Crystal; Space group; Case; Method; Remark; Density of states within about 0.2 eV of the Fermi level [states/eV per atom]
BaAuZnIn; R3m, No. 160; (112̄0) facet, thickness t = 11.4 Å; r²SCAN+SOC; doubtful; 0.461